First-principles data

Formula & Space group & System & Method & Ionization potential [eV] \\
\hline
CsHgBrI$_{2}$(010) surface & P2$_{1}$/m & 10.1 Å thick layer & HSE & 6.65 \\